r²SCAN predicts that In<sub>3</sub>Pt<sub>2</sub> [P-3m1] has an elastic constant C33 of 217.4 GPa, an elastic constant C44 of 49.41 GPa, a Poisson's ratio (Hill average) of 0.339, a longitudinal speed of sound in a polycrystal of 3.950 km/s, a transverse speed of sound in a polycrystal of 1.952 km/s and an elastic Debye temperature of 239.8 K.
PBEsol+D3(BJ) gives stibnite Sb<sub>2</sub>S<sub>3</sub> [Pnma] a computed band gap of 1.2 eV. In the lab, it shows a band gap of 1.7 eV (orthorhombic, 300 K).
GGA-PBEsol predicts that MgAg<sub>2</sub>S<sub>2</sub> [P2<sub>1</sub>/c] has a density of 5.274 g/cm³, a mean distance to the nearest neighbour of 2.429 Å, a lattice constant a of 3.691 Å, a lattice constant b of 7.776 Å, a lattice constant c of 7.601 Å and a β of the conventional cell of 118.6 °.
GGA-PBEsol gives ZnRh<sub>5</sub>Ni<sub>4</sub> [P4/mmm] (remark: doubtful: two programs disagree under PBEsol) a refractive index at 589 nm of 2.188, an extinction coefficient at 589 nm of 4.693 and an extinction coefficient at 193 nm of 1.791.
GGA-PBEsol predicts that TiTaNbHfC<sub>4</sub> [P-1] has a volume of 11 Å³ per atom.
MACE-MPA-0 (machine-learned potential) gives SnSr<sub>2</sub>Sb<sub>2</sub> [Cmc2<sub>1</sub>] a shear modulus (Hill average) of 14.80 GPa, a Young's modulus (Hill average) of 38.13 GPa, a Poisson's ratio (Hill average) of 0.288, a longitudinal speed of sound in a polycrystal of 3.135 km/s, a transverse speed of sound in a polycrystal of 1.709 km/s and an elastic Debye temperature of 173.1 K.
GGA-PBEsol gives LaPt4CuGa2 [C2/m] (+0.75% biaxial strain in the (001) plane) (remark: doubtful: it relaxed to a cell whose proportions differ from the given one's by over 8%) a density of states within about 0.2 eV of the Fermi level of 0.438 states/eV per atom, an energy relative to the unstrained cell of 1.532 meV/atom and a mean in-plane stress, positive in tension of 2.056 GPa.
PET-OMAD-S (machine-learned potential) gives GaTi<sub>2</sub>Si [P6<sub>3</sub>/mmc] an energy of formation of -0.3 eV per atom.
r²SCAN predicts that LaBiO4 [C2/c] (remark: doubtful) has a hole mass (harmonic mean over directions) of 2.333 m_e.
SevenNet-0+D3(BJ) (machine-learned potential) gives Zn<sub>2</sub>BaCs<sub>2</sub>Se<sub>4</sub> [C2/m] a volume of 32 Å³ per atom.
SCAN gives RbKCs<sub>2</sub>Se<sub>6</sub> [Cm] (using the Cs<sub>2</sub>KRbTe<sub>6</sub> cell parameters) a computed smallest direct gap of 1.243 eV.
GGA-PBEsol gives Al<sub>5</sub>PAs<sub>3</sub>Sb [C2] (ordered, space group C2, 50% unlike pairs) (remark: doubtful) a mean electronic relative permittivity of 9.917 and a long-wavelength refractive index (mean over directions) of 3.149.
MACE-MPA-0 (machine-learned potential) gives SbGaO<sub>3</sub> [R3m] (remark: without LO-TO splitting) a top optical phonon of 642 cm⁻¹.
MACE-MPA-0 (machine-learned potential) predicts that CoNiMo<sub>2</sub> [P4/mmm] has a lowest optical phonon at the zone centre (negative if imaginary) of 120.3 cm⁻¹.
MACE-MPA-0 (machine-learned potential) predicts that Mg<sub>4</sub>SSe<sub>3</sub> [Pmm2] has a bulk modulus of 50 GPa.
r²SCAN gives Li<sub>4</sub>CaSr<sub>5</sub> [P4/mmm] a volume of 41 Å³ per atom.